First-principles data

Task: estimate the r2SCAN + spin-orbit coupling result for tetragonal MgP (P42/mnm, tetragonal).
Answer: SOC-corrected r2SCAN band gap 0.90 eV

Task: estimate the r²SCAN result for rhombohedral Ac6MoO12 (R-3, rhombohedral).
Answer: electron effective mass for density of states calculations 12 m₀, effective DOS Nc (T = 300 K) 9.8e+20 cm^-3, splitting between the lowest and second-lowest conduction bands 0.05 eV, effective mass of holes 5.9 m₀, hole density-of-states effective mass 14 m₀ and VB effective density of states at 300 K 1.3e+21 cm^-3

Q: What does r²SCAN give for triclinic Mg5I2O12 (P1, triclinic)?
A: The valence-band separation Ev1 − Ev2 is 0.06 eV.

Q: What does r2SCAN+rVV10 shifted to the HSE06 gap give for cubic CsPaS3 (Pm-3m, cubic)?
A: The n(0) is 2.63, the high-frequency dielectric constant is 6.93, the index of refraction n for 589 nm light is 3.87, the optical absorption edge at 1 μm⁻¹ (direct transitions only) is 2.09 eV, the calculated excess of the optical onset over the energy gap is 0.00 eV and the optical absorption edge at 10 μm⁻¹ (direct transitions only) is 2.15 eV.

Q: What does HSE give for monoclinic Y4Te2SeS4 (C2/m, monoclinic)?
A: The calculated smallest direct band-gap energy Eg,dir is 2.38 eV, the calculated band gap with SOC is 2.10 eV and the calculated lowest direct bandgap including spin-orbit interaction is 2.26 eV.

Q: What does r2SCAN+rVV10 give for monoclinic K2ZnSbH (P21/m, monoclinic)?
A: The Sb 5p electron count per atom (filled states) is 4.7, the antimony 5p band centre (filled states only, valence band top at zero) is -0.88 eV, the H 1s electron count per atom (filled states) is 1.6 and the hydrogen 1s band centre (filled states only, valence band top at zero) is -3.59 eV.

Q: What does r²SCAN give for Rh2AuGe (P4/mmm)?
A: The total DOS at the Fermi energy calculated with SOC is 0.52 per eV per atom.

Q: What does r2SCAN+rVV10 give for Cs3Sc2CrTe6 (C2/m)?
A: The formation energy is -1.24 eV atom⁻¹.

Task: estimate the r2SCAN+rVV10 result for monoclinic C14H12N6O6Zn (P21/c, monoclinic).
Answer: volume per atom 9.0 Å^3/atom

Task: estimate the HSE result for Ca3PbS4 (Pmmm).
Answer: calculated electronic band gap 2.67 eV

Q: What does r²SCAN give for tetragonal La2Rh3PtGe4 (P-4m2, tetragonal)?
A: The total DOS at the Fermi energy calculated with SOC is 0.53 per eV per atom.

Q: What does r²SCAN give for tetragonal Al2SiSe (I-42d, tetragonal)?
A: The formation energy is -0.37 eV atom⁻¹.

Q: What does r²SCAN give for AgZn4In (F-43m)?
A: The ωp is 7.00 eV, the rms band velocity at the Fermi level is 11.8 ×10⁵ m/s and the ρλ is 12.2 ×10⁻¹⁶ Ω m².

Q: What does r²SCAN give for monoclinic CsGdMo2O8 (P2/c, monoclinic)?
A: The c-axis hole mass mh,c is 2.0 m₀ and the mh* along b is 4.2 m₀.

Q: What does r2SCAN + spin-orbit coupling give for monoclinic Cs2SnS3 (C2/m, monoclinic)?
A: The VB spin splitting is 0.00 meV, the valence-band spin-splitting coefficient α is 0.00 eV Å, the spin splitting ΔCB is 0.00 meV and the CB spin-splitting coefficient α is 0.00 eV Å.

Q: What does r²SCAN give for Rb4PbPa3O12 (Im-3m)?
A: The orbital-resolved DOS at EF for Pb 6s (eV⁻¹ per Pb atom) is 0.002, the orbital-resolved DOS at EF for Pb 6p (eV⁻¹ per Pb atom) is 0.024, the orbital-resolved DOS at EF for Pa 6d (eV⁻¹ per Pa atom) is 0.014, the orbital-resolved DOS at EF for Pa 5f (eV⁻¹ per Pa atom) is 0.31 and the orbital-resolved DOS at EF for O 2p (eV⁻¹ per O atom) is 0.69.